Q: What does PBE give for an isolated sheet of In3 S1 Se1 Te1?
A: The energy of mixing from In3Se2S and In3Te2S as such sheets is -2.035 meV/atom.